Computed values

r2SCAN meta-GGA run on As1 Au2 Rb1 S4 (I222), (001)-oriented surface, 8.6 Å thick finished: ionisation energy = 5.83 eV
PET-MAD-S 1.6 (machine-learned potential) run on Ca7 O4 Pb1 Po4 (I-42m) finished: V/N = 24.4 Å³ per atom
r2SCAN+D3(BJ) run on Mo3 Se8 Ta1 (Imm2), Sc substituting for Mo (Sc_Mo) (site 2 of 2), 1/6 substitution finished: substitution energy E_sub = -0.23 eV
r2SCAN meta-GGA run on Rb2LiAs (Cmcm), (010) surface, 8.2 Å film (remark: doubtful: it includes the strain energy of another functional's geometry) finished: surface energy per unit area = 0.41 J/m^2
HSE06 hybrid DFT run on Ru1 Ti3 (P4/mmm), (110)-oriented surface, 6.4 Å thick (remark: doubtful: it includes the strain energy of another functional's geometry) finished: surface energy per unit area = 2.17 J/m^2
HSE06 hybrid DFT run on Mg6Ir2Rh (P-3m1), (10-10) surface, 7.8 Å film finished: WF = 3.73 eV
HSEsol run on YTaN2O (Pmc21) (remark: doubtful) finished: effective mass of electrons = 1.00 m_e
r2SCAN meta-GGA run on L1₂-ordered Pt3Ag, Mo substituting for Pt (Mo_Pt), 1/24 substitution (remark: doubtful) finished: substitution energy E_sub = -0.25 eV
MACE-MPA-0 (machine-learned potential) run on W2Se3Te (Pmm2), neutral Se interstitial, 24-atom cell, from the pure elements (remark: doubtful: it includes the strain energy of another functional's geometry) finished: formation enthalpy = 3.09 eV
r2SCAN meta-GGA run on Ti5Pd3 (P4/mmm) finished: electronic density of states near the Fermi level (within about 0.2 eV) = 0.765 states/eV per atom
GGA-PBEsol run on As2 Pb1 Pd7 (Fmmm) finished: electronic density of states near the Fermi level (within about 0.4 eV) = 0.453 states/eV per atom
r2SCAN meta-GGA run on Cr1 Ir2 Pd1 (R-3m), (11-20)-oriented surface, 6.7 Å thick finished: calculated energy gap = 0.00 eV
TM run on Cu1 Se4 Ta4 Te4 (F-43m), neutral Se antisite on the Te site (Se_Te), supercell of 52 atoms finished: electronic density of states near the Fermi level (within about 0.4 eV) = 0.686 states/eV per atom
DFT-LDA run on Al6 As1 N1 P4 (Pm), neutral Al vacancy defect (v_Al) (site 4 of 6), 48-atom supercell, referenced to the pure elements (remark: doubtful: it includes the strain energy of another functional's geometry) finished: formation enthalpy = 4.55 eV
GGA-PBEsol run on U3O8 (P-31m) (remark: doubtful) finished: electronic density of states near the Fermi level (within about 0.4 eV) = 1.004 states/eV per atom, spin polarization around the Fermi energy = 62.76 %, highest spin moment of any atom = 0.761 μB
HSE06 hybrid DFT run on B4 Co4 La1 (P42/n), (001)-oriented surface, 7.5 Å thick finished: WF = 3.60 eV
HSE06 hybrid DFT run on Ti2Ta2Ru3Cu (R3m), Ni substituting for Cu, 1 in 4 finished: electronic density of states near the Fermi level (within about 0.4 eV) = 0.354 states/eV per atom
HSE06 hybrid DFT run on C1 N1 Zr2 (P3m1) finished: electronic density of states near the Fermi level (within about 0.4 eV) = 0.202 states/eV per atom
r2SCAN meta-GGA run on O3 Sr2 Zn1 (C2/c) finished: length of lattice vector a = 5.598 Å, lattice parameter b = 10.89 Å, length of lattice vector c = 11.91 Å, conventional unit-cell parameter β = 93.99 deg
GGA-PBEsol run on N2 Nb1 Y1 (P63/mmc), Zr substituting for Nb (Zr_Nb), 1/8 substitution finished: electronic density of states near the Fermi level (within about 0.4 eV) = 0.133 states/eV per atom
HISS run on B4 Ba2 Pd5 (C2/m), Ga substituting for B (Ga_B) (9-fold site), 1/12 substitution finished: electronic density of states near the Fermi level (within about 0.4 eV) = 0.220 states/eV per atom
rev-vdW-DF2 run on La8 P4 S1 Se2 (C2/m) finished: electronic density of states near the Fermi level (within about 0.4 eV) = 0.604 states/eV per atom
DFT-LDA run on Au1 Co1 Hf2 (P21/m), (100)-oriented surface, 10.0 Å thick finished: WF = 4.18 eV
r2SCAN meta-GGA run on Ba3Fe2SnO9 (P4/mmm) finished: length of lattice vector a = 4.024 Å, length of lattice vector c = 11.95 Å